Computed values

At the PBEsol ΔSCF on HSE06 geometries level, a Si atom (bonded to 3 N at 1.60 to 1.68 Å; 2.1 Å from the defect's centre; 6.6 Å into the amorphous Si3N4 from the interface) at an N vacancy (charge 0; spin moment 1 μB; 6.2 Å into the amorphous Si3N4 from the interface) in a stack of SiO2-on-Si3N4 structure (remark: atoms' shifts narrowly missed their lab check; one small model of the interface; the frozen core made Si's shifts 12% too large in test molecules) shows an initial-state term of the Si 2p XPS chemical shift, measured from the mean peak position within the amorphous Si3N4 layer of the model without the defect of -0.03 eV and a Si 2p binding energy shift arising from final-state effects, relative to the average line inside the amorphous Si3N4 in the absence of the defect of -0.20 eV.
At the PBEsol ΔSCF on HSE06 geometries level, a Si atom (bonded to 1 H at 1.49 Å, 2 Si at 2.35 to 2.36 Å and 1 Ge at 2.40 Å; bonded to the added H; 1.5 Å into the Si0.75Ge0.25 from the Si0.75Ge0.25/SiO2 interface at the channel's upper face) at a Si vacancy with added H (charge 0; spin moment 1 μB; 2.7 Å into the Si0.75Ge0.25 from the Si0.75Ge0.25/SiO2 interface at the channel's upper face) in a stack of HfO2/SiO2 on s-Si0.75Ge0.25(001) (pseudomorphic to Si) (remark: atoms' shifts narrowly missed their lab check; one small model of the interface; the alloy is an ordered stand-in; the frozen core made Si's shifts 12% too large in test molecules) shows an initial-state component of the Si 2p CLS vs. the same atom in the defect-free cell of -0.26 eV and a final-state relaxation contribution to the Si 2p BE shift vs. the same atom with no defect of 0.14 eV.